{"compound": "Sn2NiCo", "space_group": "P4/mmm", "method": "PET-OMat-S (machine-learned potential)", "remark": "without LO-TO splitting", "top zone-centre optical mode [cm⁻¹]": 168}
{"compound": "delafossite CoPdO2", "system": "-4.5% uniaxial strain along [1-100]", "method": "DFT-PBE", "V/N [A^3/atom]": 10.4}
{"compound": "Ni3PdSi4", "space_group": "Pm", "system": "+1.5% biaxial strain in the (001) plane", "method": "GFN1-xTB (tight binding)", "remark": "doubtful: it relaxed to a cell whose proportions differ from the given one's by over 8%", "energy relative to the unstrained structure [meV atom⁻¹]": 1.980, "mean in-plane normal stress in the tension-positive convention [GPa]": 1.750}
{"compound": "GaInSc3N5", "space_group": "R3m", "method": "DFT-PBE", "calculated energy gap [eV]": 1.11}